1. AuV6(10-10) slab (R-3), film 9.7 angstroms in thickness: r²SCAN work function 4.3 eV